Q: What does r2SCAN+SOC give for the neutral point defect V_Sr (3-fold site) in Sr₅Pd₂Ag (Fmmm) (32-atom cell)?
A: The density of states within about 0.4 eV of the Fermi level is 0.590 states/eV per atom.

Task: estimate the r2SCAN result for Al substituting for Pt (site 1 of 5) in Pt12InSn3 (P4/mmm) (1 in 24).
Answer: density of states within about 0.4 eV of the Fermi level 0.267 states/eV per atom